tetragonal intermetallic Ni2AuIn2(101) surface (space group No. 127), 12.0 Å film by HSE -> calculated band gap 0.0 eV
orthorhombic SiGe3O8 (space group No. 18) by LAK -> calculated band gap 4.7 eV
V4AlC2P (space group P-6m2), (11-20) surface, 5.9 Å film by r²SCAN -> calculated band gap 0.0 eV
rhombohedral HfSeH2 (space group No. 160) by r2SCAN0 -> calculated band gap 1.8 eV
tetragonal B3N2As(100) surface (space group No. 119), 4.2 Å film by HLE16 -> calculated band gap 0.0 eV
antimony(III) sulfide, atomically thin sheet by HSE06@PBE -> calculated band gap 1.8 eV
orthorhombic ytterbium cerium selenide YbCeSe3(100) surface (space group No. 63), 4.0 Å film by HSE -> calculated band gap 0.7 eV
Sr2BiI, (11-20) film, about 10 Å thick (on the ordered crystal's own axes), with Sb for the outermost Bi by BLYP -> calculated band gap 1.2 eV
monoclinic intermetallic Pd2Ni(100) surface (space group No. 12), 9.8 Å film by HSE -> calculated band gap 0.0 eV
monoclinic ScSr2SbO6(010) surface, 11.4 Å film by HSE12s -> calculated band gap 4.2 eV
monoclinic Rb5H3Cl2(010) surface (space group No. 12), 4.3 Å film by vdW-DF-cx (remark: doubtful: the pseudopotential, basis or grid may have caused an error) -> calculated band gap 3.7 eV
monoclinic intermetallic La8Ag2Al(110) surface (space group No. 12), 9.8 Å film by HSE -> calculated band gap 0.0 eV
Co2Ag (space group P-3m1), (10-11) surface, 6.7 Å film by GGA-PBEsol -> calculated band gap 0.0 eV
LaPtAuGa2 (space group P4/nmm), (110) surface, 8.7 Å film by HSE -> calculated band gap 0.0 eV
cubic intermetallic FeCo3 (space group No. 221) by HISS -> calculated band gap 0.0 eV
orthorhombic Ga2MgGeN4 (space group No. 25) by DD-RSH-CAM -> calculated band gap 2.7 eV
tetragonal lithium selenate (space group No. 91) by GW (G0W0@r2SCAN) -> calculated band gap 4.8 eV
trigonal lithium yttrium copper phosphide LiYCu2P2(10-10) surface (space group No. 164), 10.2 Å film by optB88-vdW -> calculated band gap 0.0 eV
RhCu8 (space group I4/mmm) by HSE -> calculated band gap 0.0 eV
trigonal intermetallic ZnIr2Sn2 (space group No. 164) by HSE -> calculated band gap 0.0 eV
tetragonal intermetallic Ni3Fe(100) surface (space group No. 129), 6.1 Å film by r2SCAN+rVV10 -> calculated band gap 0.0 eV
monoclinic calcium metatantalate(010) surface (space group No. 12), 3.8 Å film by HSE -> calculated band gap 5.0 eV; vs expt.: bulk CaTa2O6 (phase not stated): band gap = 4.0 eV
cubic intermetallic Sc2IrCo(110) surface (space group No. 225), 11.1 Å film by HISS -> calculated band gap 0.0 eV
cubic palladium bismuth selenide PdBiSe (space group No. 198) by r2SCAN+SOC -> calculated band gap 0.0 eV; vs expt.: band gap = 0 eV (a metal, no gap)
orthorhombic Hg3Pd6Mg3La2Sr (space group No. 22) by HSE -> calculated band gap 0.0 eV
trigonal intermetallic Ni2AuSn2(11-20) surface (space group No. 156), 4.3 Å film by HSE12+SOC -> calculated band gap 0.0 eV
Zr3Al2O (space group P4132) by r²SCAN -> calculated band gap 0.0 eV
orthorhombic intermetallic TaPt2(001) surface (space group No. 63), 9.5 Å film by HSE -> calculated band gap 0.0 eV
TiTaO4 (space group P2/c), (001) surface, 10.0 Å film by GGA-PBEsol -> calculated band gap 0.0 eV
cubic zinc lead selenide ZnPb3Se4 (space group No. 221) by TASK -> calculated band gap 0.0 eV
hexagonal magnesium germanide(10-10) surface (space group No. 189), 12.3 Å film by r²SCAN -> calculated band gap 0.0 eV; vs expt.: bulk Mg2Ge (Fm-3m): band gap = 0.57 eV (0 K, indirect)
orthorhombic silver indium telluride (space group No. 31) by GGA-PBEsol -> calculated band gap 0.0 eV; vs expt.: AgInTe2 (chalcopyrite, I-42d): band gap = 0.96 eV